Computed values

ordered Mg<sub>0.125</sub>Cd<sub>0.875</sub>Te in F-43m, (210) face, top layer a half layer of Te, then 4 Cd, from the bulk band edges by r²SCAN+rVV10 → electron affinity 4.69 eV
GaVO<sub>4</sub> (gallium vanadate) in C2/m, (001) face, top layer 2 O, then GaO, from the bulk band edges by r²SCAN → electron affinity 4.81 eV
CF-type monocalcium aluminate, (001) face, top layer O, then CaO, from the bulk band edges by HSE → electron affinity 0.90 eV
PtSnS in Pca2<sub>1</sub>, (120) face, top layer Pt, then Sn<sub>2</sub>S<sub>2</sub>, from the bulk band edges by r²SCAN → electron affinity 4.66 eV
PbCl2-type barium bromide chloride, (101) face, top layer Br, then Ba, from the bulk band edges by r²SCAN+rVV10 → electron affinity 2.01 eV
NiSO<sub>4</sub> (nickel sulfate) in Cmcm, (112) face, top layer O, then O and O, from the bulk band edges by r²SCAN+U → electron affinity 4.58 eV
HgWO<sub>4</sub> (mercury tungstate) in C2/c, (111) face, top layer O, then O and O, from the bulk band edges by HSE → electron affinity 4.51 eV
LaIr<sub>3</sub>Si<sub>7</sub> in R-3c, (0001) face, top layer a half layer of La, then 3 Si, from the bulk band edges by HSE → electron affinity 3.51 eV
Ba<sub>5</sub>Nb<sub>2</sub>O<sub>10</sub> in Cmc2<sub>1</sub>, (110) face, top layer a half layer of Ba<sub>4</sub>O<sub>2</sub>, then O, from the bulk band edges by HSE → electron affinity 0.10 eV
Ba<sub>3</sub>CaRu<sub>2</sub>O<sub>9</sub> in P-3m1, (01-11) face, top layer Ba (out of Ba<sub>3</sub>O), then O, from the bulk band edges by r²SCAN → electron affinity 2.22 eV
ordered WSe<sub>1.5</sub>S<sub>0.5</sub> in P-6m2, (0001) face, top layer Se, then W, Se, Se, W, Se and Se, from the bulk band edges by r²SCAN+rVV10 → electron affinity 4.48 eV
InAl2As3 in Cc, (101) surface, ending in As over InAl2As, from the bulk band edges by HSE → electron affinity 3.54 eV
C12H12CdN12 in P-1, (101) surface, ending in half a plane of N over C, half a plane of N and C, from the bulk band edges by r²SCAN+rVV10 → electron affinity 1.94 eV
Ba<sub>3</sub>Y<sub>2</sub>O<sub>6</sub> in I4/mmm, (103) face, top layer Ba, then 2 O, from the bulk band edges by HSE → electron affinity -0.22 eV
Mg<sub>4</sub>P<sub>6</sub>ON<sub>12</sub> in I-43m, (211) face, top layer a half layer of N, then 2 P, from the bulk band edges by r²SCAN → electron affinity 2.80 eV
CaSnTeO<sub>6</sub> in P-31c, (0001) face, top layer a half layer of Ca, then 3 O, from the bulk band edges by HSE → electron affinity 2.12 eV
tetragonal strontium zirconate, (101) face, top layer a half layer of SrO, then O, from the bulk band edges by HSE → electron affinity 2.04 eV
SrCa<sub>2</sub>P<sub>2</sub> in P-3m1, (10-11) face, top layer Ca, then P, from the bulk band edges by HSE → electron affinity 1.25 eV
C<sub>2</sub>H<sub>10</sub>CdCl<sub>4</sub>N<sub>2</sub> (ethylenediammonium tetrachlorocadmate) in P2<sub>1</sub>/c, (100) face, top layer Cl, then Cd, from the bulk band edges by r²SCAN+rVV10 → electron affinity 3.55 eV
Ba<sub>2</sub>SrBN<sub>3</sub> in P4/mmm, (100) face, top layer a half layer of Ba<sub>2</sub>N, then SrBN<sub>2</sub>, from the bulk band edges by HSE (remark: The ionisation energy lies outside the usual range, so it may be wrong) → electron affinity -0.08 eV
Ba<sub>3</sub>Mn<sub>2</sub>IrO<sub>9</sub> in R-3m, (10-14) face, top layer Mn<sub>2</sub>O<sub>2</sub>, then 2 O, from the bulk band edges by r²SCAN → electron affinity 4.35 eV
Ge3F8 in P21/c, (10-2) surface, ending in GeF over F, from the bulk band edges by r²SCAN+rVV10 → electron affinity 2.63 eV
Ba<sub>6</sub>Mg<sub>7</sub>F<sub>26</sub> in Immm, (011) face, top layer F, then Mg, from the bulk band edges by HSE → electron affinity 0.07 eV
Na<sub>2</sub>ZnS<sub>2</sub> in Ibam, (101) face, top layer Na, then S, from the bulk band edges by r²SCAN → electron affinity 2.46 eV